alpha-B6O (calculated at 300 K) was studied in r²SCAN, where its a-axis lattice thermal conductivity of a single 100 nm grain equals 56 W/(m K), its intragrain lattice thermal conductivity along b for a grain size of 100 nm equals 56 W/(m K) and its c-axis κph within one 100 nm crystallite equals 40 W/(m K).
L12 Ni3Cu was studied in r²SCAN, where its vibrational free energy at 50 K equals 38 meV atom⁻¹, its vibrational free energy at 100 K equals 36 meV atom⁻¹, its vibrational free energy at 200 K equals 22 meV atom⁻¹, its vibrational free energy at 298 K equals -1 meV atom⁻¹, its vibrational free energy at 600 K equals -116 meV atom⁻¹ and its vibrational free energy at 1000 K equals -328 meV atom⁻¹.
Within r²SCAN, BaCa2RhO5 in Immm is found to have a magnetic moment of 0.00 μ_B/atom.
Mg3Ir in P63cm was studied in PBEsol + spin-orbit coupling, where its total e–ph coupling constant equals 0.22, its proportion of the total e-ph coupling strength λ carried by the three lowest-lying branches equals 18 %, its Tc equals 0.00 K, its anisotropic superconducting transition temperature equals 0.00 K, its electronic heat capacity coefficient renormalised by electron-phonon coupling equals 4.2 mJ/(K² mol of formula units) and its DOS at EF summed over both spin channels equals 0.37 per eV per atom.
Within r2SCAN + spin-orbit coupling, free holes in dolomite-type SrSn(BO3)2 in R-3 is found to have a S at carrier concentration 1e+18 cm⁻³ and T = 900 K of 869 uV/K, a S at carrier concentration 1e+19 cm⁻³ and T = 900 K of 671 uV/K, a S at carrier concentration 1e+20 cm⁻³ and T = 900 K of 473 uV/K and a S at carrier concentration 1e+21 cm⁻³ and T = 900 K of 276 uV/K.
Within r2SCAN + spin-orbit coupling, free holes in AgTaF6 in P42/mcm (remark: The holes are so heavy that they may hop rather than move in bands, which the calculation assumes) is found to have a S at carrier concentration 1e+18 cm⁻³ and T = 300 K of 779 uV/K, a S at carrier concentration 1e+19 cm⁻³ and T = 300 K of 581 uV/K, a S at carrier concentration 1e+20 cm⁻³ and T = 300 K of 382 uV/K and a S at carrier concentration 1e+21 cm⁻³ and T = 300 K of 184 uV/K.
HgZnSe2 in I-42d (calculated at 300 K) was studied in r2SCAN+rVV10, where its κph ∥ a equals 0.81 W/(m K), its lattice thermal conductivity κl in the b direction equals 0.81 W/(m K) and its LTC along the c-axis equals 0.92 W/(m K).
Within r2SCAN + spin-orbit coupling, free holes in Sr2As6O11 in P1 is found to have a S at carrier concentration 1e+18 cm⁻³ and T = 300 K of 623 uV/K, a S at carrier concentration 1e+19 cm⁻³ and T = 300 K of 425 uV/K, a S at carrier concentration 1e+20 cm⁻³ and T = 300 K of 233 uV/K and a S at carrier concentration 1e+21 cm⁻³ and T = 300 K of 72 uV/K.
As2S5 in C2/c (calculated at 300 K) was studied in r2SCAN+rVV10, where its cutoff frequency for 50% of the phonon heat transport equals 50 cm-1 and its cutoff frequency for 90% of the phonon heat transport equals 177 cm-1.
Within r²SCAN, orthorhombic PbHfO3 in Pbam (calculated at 300 K) is found to have a κph ∥ a of 1.0 W/(m K), a lattice thermal conductivity κl in the b direction of 1.2 W/(m K) and a LTC along the c-axis of 1.2 W/(m K).
InGa2AlO6 in C2/c was studied in HSE06, where its optical permittivity ε_opt equals 3.50, its refr. index equals 1.87, its double refraction equals 0.048, its electronic zero-frequency reflectivity R(0) equals 0.092 and its αel equals 11.9 Å³ per formula unit.
cementite-type Fe3B was studied in PBEsol, where its resistivity ρ at 300 K equals 98.0 uOhm cm.
MgGaAlTeSe3 in P1 was studied in HSE06, where its optical permittivity ε_opt equals 5.78, its refr. index equals 2.40, its double refraction equals 0.058, its electronic zero-frequency reflectivity R(0) equals 0.170 and its αel equals 27.5 Å³ per formula unit.
Ga2Ti7O6 in C2/m (calculated at 300 K) was studied in r²SCAN, where its phonon frequency at 50% of cumulative κ_lat (grain size 100 nm) equals 118 cm-1 and its phonon frequency at 90% of cumulative κ_lat (grain size 100 nm) equals 240 cm-1.
KLa2TaO6 in C2/m (at 600 K) was studied in r²SCAN, where its phonon frequency at 50% of cumulative κ_lat (grain size 100 nm) equals 56 cm-1 and its phonon frequency at 90% of cumulative κ_lat (grain size 100 nm) equals 259 cm-1.
MgZnTe2 in Pmn21 (calculated at 300 K) was studied in r2SCAN+rVV10, where its a-axis lattice thermal conductivity of a single 100 nm grain equals 4.8 W/(m K), its intragrain lattice thermal conductivity along b for a grain size of 100 nm equals 3.8 W/(m K) and its c-axis κph within one 100 nm crystallite equals 3.8 W/(m K).